Relaxed structures from a DFT study of Si on Ga's site near the interface of amorphous HfO2 on amorphous InGa3Zn2O8

They can include metastable forms and reference structures, such as a clean host or a free molecule. Learned potentials proposed many of the starting structures, and made any amorphous part.

A periodic cell (Ga29Hf40In10O160SiZn20, net moment 1 μB), relaxed in HSE06:
260
Lattice="11 0 0 0 11 0 0 0 25.96" pbc="T T T"
O 6.247 8.375 0.007
Ga 0.887 4.877 0.156
O 0.633 1.315 0.39
O 0.747 8.071 0.647
Si 1.851 9.276 0.61
O 4.366 10.992 0.69
O 4.492 5.802 0.758
O 10.329 5.912 0.937
O 3.329 8.53 0.911
Zn 4.776 1.917 0.999
In 9.753 2.447 1.111
O 7.624 9.982 1.299
Zn 7.26 0.887 1.689
O 1.838 5.497 1.664
O 7.188 5.864 1.703
Zn 7.056 7.957 1.786
In 9.681 9.838 1.819
O 1.274 10.262 1.81
Ga 1.44 1.28 2.107
O 6.239 2.642 2.13
Zn 5.725 4.586 2.131
Ga 4.526 9.824 2.147
O 3.174 2.026 2.181
Ga 0.511 6.745 2.253
O 9.047 7.8 2.294
O 0.598 3.011 2.391
O 9.351 0.855 2.454
O 8.897 3.727 2.549
In 3.458 6.756 2.501
Ga 8.879 5.603 2.562
Zn 2.63 3.837 2.711
O 5.2 8.097 2.837
O 5.772 0.098 3.017
O 1.684 7.845 3.112
O 4.234 4.908 3.382
O 10.582 5.775 3.536
O 3.371 10.145 3.541
Zn 7.568 2.838 3.65
Zn 4.05 1.017 3.74
Ga 1.519 9.649 3.729
Ga 0.172 4.056 3.888
O 10.35 9.639 3.885
O 1.178 0.697 3.985
O 8.173 6.083 4.285
In 10.101 0.788 4.497
In 9.077 7.972 4.477
Ga 6.762 10.672 4.482
O 1.899 4.297 4.553
O 7.113 8.898 4.626
Ga 5.453 7.91 4.706
O 8.036 0.996 4.931
O 3.454 6.908 4.867
O 10.267 2.947 5.033
O 6.58 3.596 5.069
Ga 3.462 5.062 5.176
O 3.66 1.972 5.296
Ga 7.21 5.21 5.549
O 1.605 9.293 5.581
O 5.892 6.459 5.702
O 5.891 0.243 5.99
In 1.894 1.209 6.022
Ga 2.772 8.037 6.135
Zn 5.066 2.91 6.179
O 4.585 8.7 6.329
O 9.739 7.905 6.436
O 10.821 0.317 6.533
Zn 0.031 9.306 6.717
Ga 7.473 1.119 6.776
Ga 10.459 3.397 6.806
O 4.08 4.543 6.844
Ga 4.754 10.382 7.118
O 1.054 2.624 7.32
O 10.546 5.149 7.28
O 7.944 5.195 7.262
Zn 5.668 7.234 7.416
O 3.034 10.99 7.392
O 6.33 2.336 7.572
O 9.099 2.323 7.575
Ga 9.128 6.618 7.609
O 2.054 7.442 7.716
O 8.326 10.763 7.785
Ga 9.936 0.643 8.204
O 7.415 7.654 8.226
Zn 0.934 5.9 8.27
O 5.79 10.402 8.617
In 7.698 3.619 8.679
O 0.411 9.829 8.673
Ga 4.22 4.673 8.78
O 4.556 6.661 8.893
Ga 7.459 9.421 8.853
Ga 2.214 10.345 8.916
Zn 1.784 2.656 9.026
Zn 5.485 1.54 9.183
O 3.78 2.88 9.162
O 10.208 6.903 9.206
Ga 2.861 7.396 9.455
O 6.023 4.638 9.585
O 2.377 5.473 9.603
O 3.467 9.181 9.6
O 1.969 0.783 9.991
O 9.913 1.005 10.044
Ga 10.729 8.695 10.016
O 7.188 2.064 10.093
O 8.956 9.33 10.131
In 6.333 6.648 10.194
O 8.876 4.164 10.455
O 6.434 8.834 10.486
O 1.344 7.841 10.608
Ga 9.565 5.875 10.672
Ga 4.879 9.892 10.681
O 4.853 0.712 10.787
O 1.12 3.156 10.765
Ga 8.312 0.942 11.014
Zn 0.489 0.46 11.145
In 3.337 2.002 11.205
O 8.158 6.863 11.176
Ga 1.844 4.814 11.397
Zn 7.242 3.483 11.562
O 3.532 4.025 11.704
O 10.982 5.341 11.698
Ga 7.96 8.811 11.677
O 5.101 6.675 11.877
O 0.099 9.613 11.861
In 10.283 3.149 12.023
O 7.705 10.692 12.214
O 4.532 9.384 12.396
O 8.366 2.104 12.509
Ga 4.734 5.06 12.526
Ga 1.142 8.05 12.496
O 0.011 1.307 12.843
O 2.112 6.337 12.831
O 2.843 0.973 12.94
O 6.223 4.108 12.99
Zn 5.699 8.064 13.189
O 1.294 3.745 13.349
O 10.604 7.423 13.424
O 7.602 8.255 13.366
Zn 10.386 10.423 13.468
Zn 3.455 10.232 13.627
O 9.72 4.199 13.813
Hf 0.255 5.532 13.868
Hf 7.43 0.804 14.085
Hf 1.591 1.975 14.097
O 2.119 8.625 14.065
O 4.295 5.242 14.373
Zn 8.929 7.486 14.519
O 5.75 2.019 14.72
Hf 3.181 6.924 14.704
O 8.924 10.679 14.738
Hf 5.718 4.008 15.047
O 4.925 7.934 14.971
O 0.504 10.742 15.08
O 8.502 2.13 15.341
O 6.125 10.612 15.281
O 1.66 5.686 15.369
O 3.068 2.468 15.503
O 3.293 10.592 15.532
O 7.309 5.047 15.606
O 10.074 5.947 15.62
O 0.459 2.138 15.782
Hf 9.121 4.094 15.797
Hf 9.954 0.832 16.113
Hf 4.609 0.981 16.108
O 7.957 7.891 16.148
Hf 1.583 9.444 16.151
Hf 6.164 8.846 16.422
O 2.719 7.67 16.605
O 0 8.097 16.724
O 5.412 3.935 17.047
O 10.949 4.092 17.044
Hf 0.668 6.184 17.073
Hf 1.839 2.975 17.155
O 10.079 10.368 17.516
O 5.938 1.187 17.624
O 5.487 7.163 17.558
O 8.442 4.253 17.72
Hf 9.129 8.477 17.736
Hf 6.84 5.591 17.809
O 9.531 1.809 17.9
O 3.494 1.855 17.889
O 4.935 9.682 17.932
O 7.473 9.664 17.911
O 2.142 10.087 17.901
O 2.162 4.814 18.016
Hf 3.688 8.052 18.434
O 1.058 1.79 18.586
O 8.24 6.822 18.676
Hf 5.269 2.82 18.808
Hf 10.055 3.622 18.896
O 10.755 5.736 18.916
O 1.658 7.493 18.99
Hf 6.375 10.903 19.203
Hf 10.038 0.389 19.27
Hf 2.65 0.491 19.312
O 6.078 4.736 19.441
O 10.13 8.414 19.543
O 3.825 6.414 19.666
O 6.895 2.079 19.809
Hf 1.765 5.602 19.919
O 4.605 0.914 20
O 3.242 9.387 20.095
O 8.316 10.788 20.112
O 0.762 10.771 20.172
O 0.72 3.88 20.349
O 8.856 4.501 20.268
O 4.176 3.42 20.437
Hf 9.449 6.487 20.431
O 9.859 2.052 20.469
Hf 0.966 8.755 20.488
O 6.104 9.727 20.93
O 2.351 1.575 21.156
Hf 4.716 5.305 21.175
Hf 7.581 3.261 21.276
O 0.399 6.79 21.264
O 8.034 7.671 21.313
Hf 0.55 2.266 21.529
O 2.641 5.593 21.75
Hf 8.046 9.611 21.792
Hf 4.345 9.036 21.875
O 10.194 9.515 21.893
Hf 4.205 1.968 21.989
O 6.604 4.893 21.996
O 5.269 7.167 22.008
O 2.255 8.453 22.158
O 6.212 2.135 22.509
O 9.107 5.705 22.47
O 4.219 10.947 22.552
O 8.677 2.809 22.93
O 4.193 3.923 22.904
Hf 7.214 6.668 22.937
O 0.441 3.431 23.139
Hf 1.611 6.775 23.063
O 0.452 0.88 23.281
O 7.16 8.695 23.481
O 8.611 10.742 23.497
Hf 10.564 10.148 23.705
Hf 9.648 4.373 23.855
O 0.234 8.209 23.893
O 4.266 8.908 24.021
O 3.125 1.636 24.095
Hf 7.102 2.216 24.401
O 3.084 6.355 24.399
O 0.298 5.796 24.485
O 5.765 5.967 24.472
Hf 3.962 10.832 24.606
O 6.061 0.305 24.681
Hf 1.252 2.193 24.683
O 8.473 6.619 24.729
Hf 4.137 4.482 24.76
O 8.012 3.963 25.018
Hf 7.45 9.929 25.144
O 2.005 10.097 25.192
O 5.414 3.016 25.39
Hf 4.596 7.437 25.376
Hf 10.187 7.378 25.385
O 10.666 3.524 25.549
O 2.328 3.829 25.451
O 9.578 9.41 25.539
Zn 7.207 5.51 25.801
O 8.21 1.322 25.88

A periodic cell (Ga59Hf80In20O320SiZn40, charge +1), relaxed in HSE06:
520
Lattice="11 11 0 -11 11 0 0 0 25.96" pbc="T T T"
O -4.731 8.351 0.005
O 6.211 8.428 0.032
Ga 0.891 4.886 0.151
Ga 0.849 15.846 0.161
O 0.627 1.361 0.4
O 0.637 12.3 0.396
Si 1.858 9.289 0.625
Ga -9.218 9.354 0.564
O 0.734 8.1 0.671
O -6.74 10.994 0.66
O 4.383 10.987 0.708
O 4.509 16.749 0.738
O 4.479 5.809 0.774
O 0.461 19.092 0.845
O -7.577 8.46 0.905
O 3.326 8.527 0.939
O -0.739 16.833 0.924
O -0.685 5.936 0.956
Zn -6.285 12.911 0.978
Zn 4.801 12.903 0.999
In -1.242 2.442 1.114
In -1.25 13.442 1.106
O 7.723 9.947 1.294
O -3.405 10.007 1.298
O 1.816 16.512 1.643
O 1.826 5.5 1.673
O -3.811 5.862 1.704
Zn 7.311 11.838 1.703
Zn -3.79 11.902 1.656
O -3.827 16.847 1.701
Zn -3.967 7.952 1.792
Zn 7.075 7.962 1.766
In -1.352 9.843 1.813
In 9.785 9.795 1.83
O 1.295 10.273 1.836
O -9.973 10.373 1.95
Ga -6.527 9.788 2.096
Ga 4.538 9.808 2.148
Ga 1.45 12.281 2.104
O -4.808 13.631 2.132
O 6.237 13.637 2.146
Zn -5.314 15.593 2.082
Zn 5.703 15.583 2.085
Ga -9.609 12.287 2.153
O -7.863 13.027 2.196
O 3.181 13.028 2.186
Ga 0.496 17.765 2.25
Ga 0.512 6.753 2.26
O -1.987 7.824 2.307
O 0.581 3.018 2.426
O 0.603 14.011 2.381
O -1.992 18.766 2.356
Ga -2.121 5.608 2.55
In 3.455 6.753 2.498
O -1.632 11.848 2.452
O 9.34 11.855 2.482
Ga -2.115 16.61 2.536
In 3.452 17.769 2.454
O -2.091 3.735 2.557
O -2.106 14.717 2.552
Zn 2.599 3.836 2.721
Zn 2.624 14.85 2.686
O -5.797 8.089 2.859
O 5.201 8.085 2.853
O -5.267 11.073 2.992
O 5.809 11.075 3.011
O 1.686 7.844 3.13
O 1.703 18.844 3.133
O 4.218 4.896 3.386
O 4.223 15.921 3.366
O -0.426 5.796 3.549
O -7.683 10.165 3.478
O -0.411 16.775 3.531
O 3.394 10.146 3.555
Zn -3.471 13.881 3.614
Zn 7.555 13.869 3.628
Ga -9.51 9.646 3.735
Ga 1.537 9.653 3.727
Zn -6.974 12.009 3.724
Zn 4.069 12.02 3.725
Ga 0.144 4.069 3.907
O -0.668 9.64 3.887
Ga 0.17 15.058 3.873
O 1.178 11.696 3.999
O -0.711 20.631 3.975
O -9.838 11.747 4.091
O -2.833 6.081 4.284
O -2.815 17.039 4.301
In -1.938 7.972 4.472
Ga -4.265 10.661 4.451
Ga 6.762 10.652 4.497
In -0.906 11.785 4.482
In 10.083 11.785 4.512
O 1.898 15.28 4.548
In -1.957 18.948 4.497
O 1.877 4.301 4.575
O -3.898 8.896 4.642
Ga -5.559 7.889 4.709
Ga 5.439 7.888 4.713
O 7.09 8.881 4.679
O 3.459 6.902 4.871
O -2.969 11.957 4.92
O 3.467 17.907 4.877
O -0.769 2.963 5.05
O 8.03 11.967 4.964
O -0.718 13.933 5.024
O -4.404 14.565 5.095
O 6.593 14.584 5.085
Ga 3.452 5.053 5.174
Ga 3.454 16.064 5.156
O -7.333 12.963 5.295
O 3.664 12.956 5.292
Ga -3.787 5.206 5.549
O 1.603 9.29 5.578
Ga -3.79 16.191 5.558
O 1.601 20.294 5.587
O 5.89 6.439 5.708
O -5.102 6.453 5.715
O -5.126 11.241 5.966
O 5.869 11.239 5.989
In -9.107 12.233 6.035
In 1.893 12.207 6.008
Ga 2.765 8.029 6.132
Ga 2.76 19.029 6.127
Zn -5.938 13.899 6.181
Zn 5.058 13.91 6.174
O -6.425 8.701 6.325
O 4.574 8.687 6.338
O -1.267 7.9 6.426
O -1.27 18.889 6.449
O -0.188 11.307 6.521
O -0.2 0.316 6.566
Zn 0.025 9.299 6.705
Zn 0.011 20.309 6.7
Ga -0.559 3.4 6.816
O 4.076 4.534 6.839
Ga -3.543 12.1 6.752
Ga 7.447 12.107 6.783
Ga -0.541 14.385 6.795
O 4.068 15.538 6.828
Ga -6.256 10.383 7.104
Ga 4.741 10.371 7.118
O 1.04 2.628 7.327
O -0.457 5.148 7.291
O -3.048 5.189 7.26
O 1.045 13.597 7.317
O -0.453 16.128 7.283
O -3.054 16.182 7.272
Zn -5.341 7.24 7.417
Zn 5.664 7.222 7.417
O -7.972 10.996 7.388
O 3.021 10.982 7.381
O -1.917 2.325 7.584
Ga -1.878 6.62 7.609
O -4.67 13.316 7.569
O -1.907 13.315 7.556
O 6.315 13.331 7.572
Ga -1.878 17.606 7.619
O 2.047 7.434 7.709
O 2.05 18.426 7.707
O -2.681 10.753 7.763
O 8.304 10.761 7.794
O 7.408 7.644 8.222
O -3.588 7.653 8.212
Ga -1.078 11.637 8.183
Ga 9.911 11.646 8.203
Zn 0.925 5.898 8.283
Zn 0.926 16.894 8.27
O -5.211 10.398 8.594
O 5.779 10.391 8.612
In -3.315 3.617 8.678
O 0.404 9.819 8.657
In -3.305 14.601 8.679
O 0.416 20.8 8.668
Ga 4.214 4.669 8.777
Ga -3.549 9.417 8.841
Ga 4.208 15.675 8.766
O -6.453 6.663 8.887
O 4.549 6.657 8.891
Ga 7.449 9.408 8.854
Ga -8.794 10.338 8.907
Ga 2.205 10.338 8.909
Zn 1.784 2.657 9.026
Zn 1.782 13.655 9.02
O -0.801 6.906 9.201
Zn -5.516 12.532 9.182
Zn 5.471 12.55 9.187
O -7.223 13.876 9.152
O 3.773 13.882 9.15
O -0.796 17.886 9.206
Ga 2.855 7.391 9.448
Ga 2.851 18.39 9.446
O 2.374 5.467 9.596
O -7.54 9.175 9.585
O 3.46 9.177 9.586
O -4.981 15.637 9.558
O 6.012 15.645 9.551
O 2.373 16.464 9.592
Ga -0.279 8.699 10.013
O -9.042 11.778 9.976
O 1.957 11.779 9.973
O -1.092 11.991 10.016
O 9.909 11.99 10.033
Ga -0.271 19.684 10.015
O -2.055 9.329 10.115
O 8.954 9.314 10.121
O -3.816 13.059 10.096
O 7.18 13.064 10.091
In -4.678 6.643 10.193
In 6.326 6.637 10.196
O -2.134 4.167 10.438
O -2.13 15.157 10.442
O -4.575 8.832 10.469
O 6.431 8.827 10.477
O 1.338 7.837 10.593
O 1.341 18.822 10.604
Ga -1.442 5.873 10.67
Ga -6.133 9.882 10.677
Ga 4.874 9.889 10.672
Ga -1.44 16.862 10.678
O 1.126 3.152 10.761
O -6.167 11.7 10.767
O 4.828 11.708 10.769
O 1.125 14.15 10.759
Ga -2.68 11.943 11.011
Ga 8.31 11.943 11.008
Zn -10.513 11.444 11.136
Zn 0.483 11.457 11.131
O -2.851 6.864 11.158
In -7.674 12.996 11.204
In 3.316 13 11.207
O -2.848 17.855 11.166
Ga 1.849 4.81 11.403
Ga 1.842 15.81 11.399
Zn -3.742 14.48 11.574
Zn 7.258 14.481 11.571
O 3.54 4.019 11.692
O -0.023 5.33 11.683
Ga -3.049 8.816 11.667
Ga 7.958 8.808 11.672
O 3.529 15.02 11.696
O -0.024 16.324 11.699
O 0.09 9.605 11.841
O -5.906 6.667 11.871
O 5.097 6.667 11.875
O 0.097 20.597 11.852
In -0.706 3.146 12.028
In -0.704 14.148 12.051
O -3.295 10.693 12.204
O 7.696 10.69 12.197
O -6.474 9.371 12.388
O 4.539 9.378 12.387
Ga 4.735 5.052 12.532
Ga 1.14 8.04 12.485
O -2.617 13.103 12.502
O 8.383 13.102 12.495
Ga 4.727 16.053 12.529
Ga 1.14 19.031 12.496
O 0.011 1.293 12.823
O 2.111 6.325 12.811
O 0.006 12.29 12.823
O 2.109 17.317 12.827
O -8.161 11.963 12.932
O 2.83 11.952 12.926
O -4.767 15.113 12.989
O 6.218 15.099 12.977
Zn -5.303 8.055 13.188
Zn 5.704 8.059 13.188
O 1.286 3.731 13.335
O -0.403 7.415 13.4
O -3.399 8.248 13.352
O 7.609 8.248 13.36
O 1.276 14.714 13.351
O -0.398 18.406 13.42
Zn -0.607 10.417 13.464
Zn 10.399 10.415 13.466
Zn -7.543 10.222 13.626
Zn 3.461 10.222 13.623
O -1.285 4.2 13.801
O -1.29 15.201 13.824
Hf 0.253 5.529 13.86
Hf 0.257 16.519 13.882
O 2.117 8.618 14.047
Hf 1.581 1.957 14.097
Hf -3.569 11.8 14.094
Hf 7.426 11.793 14.082
Hf 1.584 12.937 14.111
O 2.116 19.613 14.057
O 4.299 5.239 14.374
O 4.298 16.238 14.372
Zn -2.079 7.47 14.513
Zn -2.066 18.481 14.528
Hf 3.186 6.927 14.701
O -2.064 10.678 14.732
O 8.933 10.677 14.723
O -5.253 13.027 14.722
O 5.747 13.009 14.717
Hf 3.182 17.92 14.712
O -6.077 7.935 14.966
O 4.932 7.93 14.968
Hf 5.725 15 15.045
O -10.477 10.764 15.071
O 0.537 10.777 15.058
Hf -5.267 15.015 15.056
O -4.872 10.615 15.272
O 6.14 10.604 15.275
O -2.505 13.127 15.347
O 8.491 13.126 15.326
O 1.662 5.687 15.354
O 1.664 16.678 15.377
O -7.699 10.582 15.525
O 3.303 10.579 15.526
O 3.061 13.443 15.498
O -7.952 13.455 15.5
O -3.683 5.042 15.584
O -0.926 5.945 15.604
O -3.677 16.047 15.623
O -0.916 16.94 15.631
O 0.431 2.165 15.764
Hf -1.875 4.087 15.792
O 0.44 13.163 15.781
Hf -1.864 15.088 15.82
O -3.049 7.888 16.14
Hf -1.041 11.837 16.115
Hf 9.949 11.837 16.104
Hf -6.401 11.987 16.104
Hf 4.622 11.966 16.117
Hf -9.42 9.444 16.153
Hf 1.582 9.451 16.153
O -3.026 18.893 16.156
Hf -4.838 8.85 16.424
Hf 6.176 8.842 16.427
O 2.72 7.676 16.594
O 2.717 18.672 16.604
O 0.003 8.098 16.701
O 0.003 19.1 16.731
O -0.049 4.109 17.042
O -5.594 14.942 17.049
O 5.419 14.937 17.037
Hf 0.673 6.189 17.061
O -0.042 15.093 17.065
Hf 0.676 17.185 17.091
Hf 1.826 2.977 17.152
Hf 1.849 13.98 17.155
O -0.887 10.364 17.497
O 10.081 10.378 17.513
O -5.518 7.17 17.55
O 5.498 7.165 17.56
O -5.077 12.192 17.618
O 5.966 12.191 17.619
O -2.557 4.274 17.708
Hf -1.867 8.483 17.72
O -2.551 15.244 17.74
Hf -4.159 5.607 17.802
Hf -4.15 16.587 17.822
Hf -1.864 19.478 17.756
O -1.473 1.839 17.875
O -6.059 9.683 17.936
O -3.515 9.683 17.891
O 4.939 9.696 17.909
O 7.48 9.66 17.92
O -8.85 10.091 17.89
O 2.15 10.08 17.902
O -1.461 12.794 17.906
O -7.522 12.862 17.888
O 3.521 12.858 17.883
O 2.163 4.819 18.006
O 2.175 15.817 18.02
Hf -7.319 8.055 18.441
Hf 3.697 8.063 18.428
O 1.032 1.775 18.57
O 1.091 12.788 18.576
O -2.758 6.843 18.671
O -2.757 17.815 18.691
Hf -5.747 13.821 18.808
Hf 5.292 13.822 18.802
Hf -0.95 3.653 18.891
O -0.245 5.765 18.904
Hf -0.931 14.606 18.915
O -0.241 16.725 18.931
O 1.669 7.509 18.985
O 1.654 18.487 18.994
Hf -4.634 10.907 19.196
Hf 6.413 10.917 19.214
Hf 10.071 11.435 19.247
Hf -0.966 11.358 19.273
Hf -8.357 11.489 19.316
Hf 2.682 11.492 19.305
O 6.076 15.751 19.422
O -0.863 8.453 19.53
O -4.901 15.72 19.456
O -0.87 19.39 19.56
O 3.833 6.419 19.654
O 3.829 17.424 19.673
O -4.119 13.077 19.807
O 6.923 13.086 19.809
Hf 1.771 5.619 19.91
Hf 1.771 16.596 19.928
O -6.408 11.925 19.995
O 4.639 11.913 19.991
O -7.761 9.395 20.093
O 3.268 9.396 20.092
O -2.7 10.79 20.108
O 8.369 10.794 20.114
O -10.239 10.758 20.159
O 0.777 10.788 20.181
O 0.715 3.908 20.331
O -2.149 4.533 20.257
O 0.742 14.859 20.347
O -2.12 15.484 20.306
Hf -1.548 6.511 20.428
O -6.836 14.438 20.434
O 4.203 14.414 20.438
O -1.15 2.091 20.462
Hf 0.982 8.769 20.482
O -1.106 13.023 20.455
Hf -1.546 17.477 20.452
Hf 0.953 19.75 20.511
O -4.909 9.73 20.922
O 6.144 9.737 20.924
O -8.677 12.599 21.14
Hf 4.716 5.323 21.18
O 2.398 12.555 21.151
Hf 4.729 16.302 21.172
O 0.401 6.818 21.257
O -2.971 7.682 21.308
Hf -3.462 14.278 21.268
Hf 7.617 14.258 21.282
O 0.401 17.762 21.281
O -2.937 18.676 21.34
Hf 0.533 2.311 21.547
Hf 0.588 13.222 21.505
O 2.639 5.622 21.745
Hf -2.973 9.619 21.789
Hf 8.106 9.625 21.802
O 2.657 16.571 21.752
Hf -6.662 9.029 21.87
Hf 4.379 9.055 21.87
O -0.827 9.533 21.887
O -0.726 20.462 21.939
O -4.378 4.893 21.982
O -5.728 7.165 22.011
O 5.272 7.181 22.006
Hf -6.825 12.99 21.987
Hf 4.242 12.976 21.994
O -4.399 15.919 22.005
O 2.268 19.419 22.147
O 2.262 8.475 22.154
O -1.88 5.722 22.462
O -6.803 10.951 22.529
O 6.248 13.138 22.514
O -4.819 13.153 22.515
O -1.896 16.716 22.53
O 4.27 10.957 22.563
O -2.29 2.826 22.94
Hf -3.785 6.665 22.931
O -2.343 13.777 22.898
O 4.217 14.917 22.91
O -6.805 14.964 22.89
Hf -3.789 17.696 22.957
O 0.465 3.49 23.148
Hf 1.614 6.803 23.059
O 0.466 14.39 23.118
Hf 1.619 17.748 23.071
O 0.407 0.949 23.25
O 0.47 11.857 23.276
O -3.86 8.695 23.477
O 7.126 8.74 23.455
O -2.413 10.746 23.506
O 8.671 10.739 23.489
Hf -0.461 10.156 23.697
Hf -0.329 21.143 23.743
Hf -1.328 15.3 23.807
Hf -1.346 4.402 23.866
O 0.227 8.233 23.899
O -6.752 8.92 24.024
O 4.262 8.908 24.019
O -7.861 12.707 24.029
O 0.339 19.191 23.975
O 3.15 12.629 24.105
O 3.072 6.367 24.41
Hf -3.924 13.227 24.398
Hf 7.123 13.221 24.413
O 3.088 17.339 24.41
O 0.306 5.827 24.505
O -5.225 5.957 24.46
O 5.751 5.981 24.488
O 0.279 16.763 24.483
Hf 4.004 10.833 24.613
Hf -7.114 10.857 24.56
Hf 1.25 2.194 24.677
Hf 4.123 4.495 24.749
O -2.514 6.619 24.723
O -4.953 11.323 24.708
O 6.101 11.311 24.707
Hf 1.272 13.165 24.682
Hf 4.138 15.471 24.775
O -2.615 17.764 24.775
O -2.986 3.975 25.023
O -9.108 10.291 24.966
O -2.989 14.989 24.968
Hf -3.58 9.928 25.137
Hf 7.506 9.919 25.128
O 2.039 10.109 25.216
Hf -6.401 7.444 25.356
Hf -0.815 7.394 25.392
Hf 4.595 7.449 25.379
O -5.598 14.036 25.407
O 5.425 14.008 25.402
Hf -0.824 18.347 25.379
O 2.329 3.832 25.465
O -0.339 14.476 25.521
O 2.317 14.816 25.459
O -1.39 20.422 25.491
O -0.335 3.547 25.557
O -1.439 9.423 25.559
Zn -3.799 5.524 25.795
Zn -3.772 16.519 25.792
O 8.227 12.344 25.906
O -2.802 12.37 25.897
